Computed values

We ran HSE06 hybrid DFT on Fe5SbAs3 [Imm2] (remark: doubtful: it includes the strain energy of another functional's geometry) and found that its enthalpy of mixing ΔH_mix from the Imm2 end members Fe5Sb4 and Fe5As4 is 29.59 meV atom⁻¹.